Simulation summary

Within MACE-MPA-0 (machine-learned potential), orthorhombic Ti3V3MoCo (space group Fmm2, no. 42) is found to have a bulk modulus of 129 GPa.
tetragonal TaW6Nb (space group P4/mmm, no. 123) was studied in HSE, where its bulk modulus equals 297 GPa.